{"compound": "trigonal In3BN3P", "space_group": "P3m1", "method": "r2SCAN", "remark": "without LO-TO splitting", "highest optical phonon frequency at Γ [cm⁻¹]": 919}
{"compound": "orthorhombic TlInZnSiTe4", "space_group": "I222", "method": "HISS", "volume per atom [Å^3/atom]": 31}
{"compound": "rhombohedral Ca2AuN", "space_group": "R3m", "method": "PBEsol", "lowest Γ-point phonon frequency excluding acoustic modes (imaginary reported as negative) [cm⁻¹]": 78.99}
{"compound": "Cd4PbS5", "space_group": "I4/mmm", "method": "AM05", "density of electronic states g(E) within roughly 0.2 eV on either side of the Fermi level [states/eV per atom]": 0.079}
{"compound": "cubic RhNiP", "space_group": "F-43m", "method": "PBEsol", "remark": "without LO-TO splitting", "highest optical phonon frequency at Γ [cm⁻¹]": 353}
{"compound": "SnSi5C6", "space_group": "P1", "method": "PBEsol", "average nearest-neighbor distance around Sn (CN = 2) [angstrom]": 2.159}
{"compound": "monoclinic KNaAg2C4N4", "space_group": "P2/m", "method": "PBE0", "lowest Γ-point phonon frequency excluding acoustic modes (imaginary reported as negative) [cm⁻¹]": 23.73}
{"compound": "monoclinic BaPd2Sn2", "space_group": "C2/m", "system": "+2.4% axial strain in the [100] direction", "method": "PBEsol", "lowest Γ-point phonon frequency excluding acoustic modes (imaginary reported as negative) [cm⁻¹]": 56.67}